Calculated properties

Task: estimate the r²SCAN result for C3MoTaW (P-6) (constrained to the WMoCrC3 lattice).
Answer: DOS near E_F (about ±0.2 eV) 0.315 states/eV per atom

Q: What does HLE17 give for NbTeSe4 (C2/c)?
A: The DOS near E_F (about ±0.4 eV) is 0.522 states/eV per atom.